Simulation summary

| Formula | System | Method | Remark | Initial-state contribution to the mean oxygen 1s binding-energy shift from the same atoms in the absence of the defect [eV] |
|---|---|---|---|---|
| non-crystalline InGaZnO$_{4}$ | 13 non-hydroxyl O atoms (those within 4 Å of the defect) at interstitial H (charge -1; as a hydroxyl; nearest metals Zn at 2.3 Å, Ga at 2.4 Å, Zn at 2.6 Å, Ga at 2.7 Å and Zn at 2.7 Å) | r2SCAN meta-GGA | not checked against measurements; a learned potential made the glass; the structure isn't a minimum in HSE06; it may ionize in a larger cell; metals trap two of the electrons, and in HSE06 such forms are almost never as stable as charge +1; includes a lasting rearrangement of the glass; without the cell's charged background, about 0.2 eV higher per unit of positive charge | -0.06 |